DFT results

Task: estimate the r²SCAN+rVV10 result for Au4 adsorbed on single-layer 1T-PtSe2 (most stable structure that is 3D or stands on the surface).
Answer: shortest Au-Au distance within the cluster 2.55 Å, shortest distance to a surface Se atom 2.42 Å, net Bader charge on the cluster -0.13 e, net Hirshfeld spin moment on the cluster 0.0 μB and adhesion energy against the free cluster frozen in this shape (positive if bound) 2.90 eV